Simulation summary

GaAs in F-43m, Si on As's site at the As core of the Frank partial of vacancy type, Burgers vector 1/3⟨111⟩, line along ⟨110⟩, fault plane (111), lowest core structure found, one defect per 16.0 Å of line by r2SCAN meta-GGA (remark: this method missed its lab check in Si; includes the potential of a charged line, which depends on the cell) -> binding energy to the dislocation (positive if they attract, charge -1) 0.55 eV